When indium-site scandium (Sc(In)) in InAl7N8 in Cm, No. 8 (chemically ordered alloy) is calculated with DD-RSH-CAM, the nearest-neighbor Sc-N distance (charge state +1) is 2.00 Å and the displacement of Sc from the lattice site in charge state +1 is 0.02 Å.